Calculated properties

[DFT (PBEsol)] ordered InP0.5As0.5 in P-4m2, under +1.2% shear between [110] and [001] (remark: doubtful: the gap is so narrow that the bands may be crossed or inverted): calculated band gap = 0.1 eV